Calculated properties

| crystal | system | theory | remark | result |
|---|---|---|---|---|
| (110)-oriented germanium with hydrogen surface termination outside the reaction site | band of the bend of GeH bonded to three Ge (6 modes per cell) at the reacting site after the step Si2H6(g) → Si2H5* + H* (at two bonded surface atoms (bare Ge and bare Ge)), simulation cell of 1.4 nm² | r2SCAN+rVV10 | the product may have lower forms | intensity-weighted mean harmonic frequency 574 1/cm; harmonic vibrational frequency upon H-to-D isotopic substitution 410 1/cm |
| m-hafnium oxide | complex formed by a C substitutional on O and a S substitutional on O (C_O–S_O), charge -2, at a 4-fold site of O and a 3-fold site of O, C1 symmetry, local vibrational mode: the only one | HSE06 at r2SCAN's lattice | its lab check passed, but had no case like this; may lie within the host's longitudinal optical band | harmonic vibrational wavenumber 867 1/cm |
| hydroxylated α-cristobalite SiO2(101) (single silanols, 4.9 OH/nm²) | band of the bend of CH bonded to two C (the 5th highest in wavenumber of 7 such; one mode per cell) at the reacting site after the step O-H* + SiPh(OMe)3 → O-SiPh(OMe)2* + MeOH, simulation cell of 1.6 nm² | rev-vdW-DF2 | such values missed their lab check in r2SCAN+rVV10; the product may have lower forms | ω_harm 905 1/cm |
| clean 2×1-reconstructed Si(001) surface | band of the rock of PH2 bonded to Si (one mode per cell) at the reacting site after the step PH3(g) → PH2* + H* (at the two atoms of one dimer (bare Si and bare C)), simulation cell of 2.4 nm² | rev-vdW-DF2 | the product may have lower forms | ω_harm 670 1/cm |
| beta-gallium oxide | N substitutional on O (N_O), charge -1, at a 4-fold site of O, Cs symmetry, local vibrational mode: the only one, mainly a stretch of Ga-N | HSE06 at r2SCAN's lattice | its lab check passed, but had no case like this; may lie within the host's longitudinal optical band | harmonic vibrational wavenumber 844 1/cm |
| gaseous N2H2 | name: diazene | ωB97X-D3(BJ) | - | harmonic frequency 1 of 6 (lowest to highest) 1358 1/cm; harmonic frequency 2 of 6 (lowest to highest) 1363 1/cm; harmonic frequency 3 of 6 (lowest to highest) 1614 1/cm; harmonic frequency 4 of 6 (lowest to highest) 1706 1/cm; harmonic frequency 5 of 6 (lowest to highest) 3292 1/cm; harmonic frequency 6 of 6 (lowest to highest) 3319 1/cm |
| H-passivated 4H-SiC(0001) with single-bilayer steps | loss peak (mostly the Si-H stretch of SiH bonded to three C) in the infrared difference spectrum (after less before, reacting groups only, field normal to the surface, 20 cm-1 line width) of the step H* + H* → H2(g) (at an atom of a step's edge and the lower terrace's nearest (C-H and Si-H); with very narrow terraces), simulation cell of 2.6 nm² | r2SCAN+rVV10 | the product may have lower forms | ω_harm 2164 1/cm |
| gaseous TaOF2⁻ | singlet, anion of: difluorooxotantalum | ωB97X-D3(BJ) | - | harmonic frequency 1 of 6 (lowest to highest) 113 1/cm; harmonic frequency 2 of 6 (lowest to highest) 143 1/cm; harmonic frequency 3 of 6 (lowest to highest) 241 1/cm; harmonic frequency 4 of 6 (lowest to highest) 595 1/cm; harmonic frequency 5 of 6 (lowest to highest) 603 1/cm; harmonic frequency 6 of 6 (lowest to highest) 971 1/cm |